According to G0W0@ωB97X-D3(BJ)//ωB97X-D3(BJ), gaseous pyrrolidine has a binding energy of occupied level 1 (counted from the highest, with levels of like energy grouped) of 9.1 eV, a binding energy of occupied level 2 (counted from the highest, with levels of like energy grouped) of 11.8 eV, a binding energy of occupied level 3 (counted from the highest, with levels of like energy grouped) of 12.3 eV, a binding energy of occupied level 4 (counted from the highest, with levels of like energy grouped) of 12.7 eV, a binding energy of occupied level 5 (counted from the highest, with levels of like energy grouped) of 13.1 eV and a binding energy of occupied level 6 (counted from the highest, with levels of like energy grouped) of 14.9 eV.
At the TASK on r2SCAN geometries level, AlAs (F-43m) with Cd on 6.25% of the Al sites (1.4×10²¹ cm⁻³) (periodic array of neutral dopants, at the undoped r2SCAN lattice, no spin-orbit coupling) (remark: the same calculation in HSE06 missed its lab check) shows a computed change in the band gap (undoped host with as many holes in jellium) of 0.056 eV, an optical effective mass (undoped host with as many holes in jellium) of 0.579 m_e and a unscreened plasma energy (undoped host with as many holes in jellium) of 1.80 eV.
According to rev-vdW-DF2, Rh(hfac)(CO)₂(ads) → Rh(CF₃C(O)CC(CF₃)O)(CO)₂(ads) + H(ads) on Rh(211) bearing 5.6 Al atoms per square nanometre (1.78 nm² cell, hfac: hexafluoroacetylacetonate) (remark: this method missed its lab check on clean surfaces' barriers; the barrier may be too low, as DFT didn't follow the whole path) has an energy of the transition state relative to the gas-phase reactant of -3.30 eV.
According to r2SCAN with HSE06 band edges, vanadium substituting for zinc in zinc blende SZn (in the growth that favours it most, with chemical potentials relative to the elements of -1.59 eV for V and -0.9 eV for Zn) (remark: an unsure finite-size correction; not checked against measurements) has a formation energy with Fermi level at valence band top (charge +3) of -0.23 eV.